Simulation summary

| Crystal | Space group | System | Functional | Result |
|---|---|---|---|---|
| NbTi<sub>2</sub>Si<sub>2</sub>Ge | P2/m, No. 10 | +1.5% biaxial strain in the (001) plane | rSCAN | average DOS within approximately ±0.2 eV of the Fermi level 0.463 states/eV per atom |
| WMoS<sub>4</sub> | - | 2D sheet, +1% uniaxial strain along a shortest lattice vector | MACE-MPA-0 (machine-learned potential) | E<sub>strain</sub> 1.298 meV atom⁻¹; uniaxial stress (tension positive) 1.403 N/m |